Calculated properties

| crystal | symmetry | method | remark | energy of mixing from TaAlCo4 and TaAlCu4 in the F-43m structure [meV/atom] |
|---|---|---|---|---|
| TaAlCo$_2$Cu$_2$ | #44 | PET-OMat-S (machine-learned potential) | doubtful: the cell and its end members may not have kept one structure | 5.015 |